First-principles data

| Formula | Symmetry | Functional | Remark | Electron effective mass [m_e] |
|---|---|---|---|---|
| Ca2PBr | R-3m | GLLB-SC | - | 0.48 |
| ordered Sr<sub>0.5</sub>Ba<sub>0.5</sub>O<sub>2</sub> | C2/m, #12 | PBEsol | - | 0.58 |
| Ag<sub>2</sub>POF<sub>5</sub> | Imm2, #44 | HSE06 | - | 0.60 |
| ordered CdS<sub>0.25</sub>Te<sub>0.375</sub>Se<sub>0.375</sub> | P1, #1 | optPBE-vdW | - | 0.06 |
| Ca2SnTe3 | P-3m1 | mTASK | - | 0.35 |
| MgCd2HgS2Se2 | Pm | mBEEF | - | 0.16 |
| Cd4Zn2Se2TeS3 | P1 | r²SCAN | - | 0.14 |
| CsKLi2ZrTe4 | P2 | r2SCAN+SOC | doubtful | 1.20 |
| Pt<sub>3</sub>Ti<sub>3</sub>Ge<sub>2</sub>Si | I-4m2, #119 | TASK | doubtful | 0.58 |
| SrOF | C2/m, #12 | PBEsol | - | 1.03 |
| Sr<sub>4</sub>GeSI<sub>2</sub> | P2/m, #10 | HSE06 | doubtful | 0.37 |
| BeHgCdS3 | Imm2 | LMBJ | - | 0.26 |